Computed values

[r2SCAN] low-density non-crystalline InGaZnO₄ (mass density 5.24 g/cm³), Zn atom (bonded to 4 O; 2.77 Å from the defect) at interstitial H (charge -1; as a hydroxyl; nearest metals In at 2.5 Å, In at 2.7 Å, Zn at 2.8 Å, In at 2.8 Å and In at 3.1 Å) (remark: such values missed their lab check; a learned potential made the glass; metals trap two of the electrons, and in HSE06 such forms are almost never as stable as charge +1; includes a lasting rearrangement of the glass; the sign means little, as η is near 1): ⁶⁷Zn NMR quadrupolar coupling parameter C_Q = -25.5 MHz, electric-field-gradient (EFG) asymmetry η = 0.96